| formula | case | functional | remark | xx component of the bulk stress tensor at equal strain (x along the 5.17 Å in-plane cell vector, positive for tension) [GPa] | in-plane stress perpendicular to the 5.17 Å cell edge in the bulk crystal at the same strain (tensile positive) [GPa] | abs(σ_xy) of the bulk at equal strain (x ∥ 5.17 Å cell edge, xy = film plane) [GPa] | surface stress f along the 5.17 Å cell axis (f > 0 for tension) [N/m] | surface stress component perpendicular to the 5.17 Å axis (positive in tension) [N/m] | absolute shear surface stress along the 5.17 Å lattice vector [N/m] |
|---|---|---|---|---|---|---|---|---|---|
| free-standing (001) slab of polar orthorhombic (Pca21) HfO2 with 6 cation layers | polar c axis, +3% in-plane biaxial strain, 1 OH⁻ on the P+ face and 1 H⁺ on the P− face per 28 Å² | r²SCAN+rVV10 | not checked against measurements | 13.54 | 11.88 | 0.01 | 0.80 | -0.29 | 2.64 |